{"formula": "non-crystalline In–Ga–Zn oxide with [In]:[Ga]:[Zn] = 3:2:1", "case": "In atom (neighbours O at 2.11, 2.19, 2.19, 2.19 and 2.25 Å; H at 1.89 Å; nearest metal Ga at 3.07 Å; 1.89 Å from the defect) at an O vacancy holding one H (charge -1; as H on metal; the missing O was bonded to 2 In and 1 Ga; nearest metals In at 1.9 Å, In at 2.1 Å, Ga at 2.4 Å, Ga at 3.3 Å and Ga at 3.4 Å)", "xc": "HSE06 on r²SCAN geometries", "remark": "such values missed their lab check, which had only other elements; a learned potential made the glass; it may ionize in a larger cell; metals trap two of the electrons, and in HSE06 such forms are almost never as stable as charge +1", "quadrupole coupling C_Q of ¹¹⁵In [MHz]": 156, "field-gradient asymmetry η": 0.62}
{"formula": "amorphous In-Ga-O with In:Ga = 2:1", "case": "In atom (bonded to 5 O; to 6 O without the defect; 2.43 Å from the defect) at an O vacancy (charge +2; the missing O was bonded to 4 In; nearest metals In at 2.3 Å, In at 2.4 Å, In at 2.5 Å, In at 2.8 Å and In at 3.0 Å)", "xc": "LAK on r²SCAN geometries", "remark": "such values missed their lab check, which had only other elements; a learned potential made the glass", "quadrupole coupling C_Q of ¹¹⁵In [MHz]": -216}
{"formula": "amorphous form of In₂O₃", "case": "In atom (bonded to 6 O at 2.06 to 2.44 Å) (the lower in coupling of 2 such), defect-free, quenched sample 6", "xc": "r²SCAN with semicore states", "remark": "such values missed their lab check, which had only other elements; a learned potential made the glass", "quadrupole coupling C_Q of ¹¹⁵In [MHz]": -234}
{"formula": "amorphous In-Zn-O with In:Zn = 2:1", "case": "In atom (bonded to 5 O; to 6 O without the defect; 3.01 Å from the defect) at interstitial H (charge -1; as H on metal; nearest metals In at 1.8 Å, In at 1.9 Å, In at 3.0 Å, In at 3.4 Å and Zn at 3.7 Å)", "xc": "HSE06 on r²SCAN geometries", "remark": "such values missed their lab check, which had only other elements; a learned potential made the glass; usually not the lowest form at this charge; includes a lasting rearrangement of the glass; the sign means little, as η is near 1", "quadrupole coupling C_Q of ¹¹⁵In [MHz]": -189}
{"formula": "amorphous In-Zn-O with In:Zn = 5:1", "case": "In atom (bonded to 4 O; 3.63 Å from the defect) at an O vacancy holding one H (charge +1; as H on metal; the missing O was bonded to 3 In; nearest metals In at 2.0 Å, In at 2.0 Å, In at 2.2 Å, Zn at 3.3 Å and In at 3.6 Å)", "xc": "r2SCAN meta-GGA", "remark": "such values missed their lab check, which had only other elements; a learned potential made the glass", "quadrupole coupling C_Q of ¹¹⁵In [MHz]": 276, "field-gradient asymmetry η": 0.73}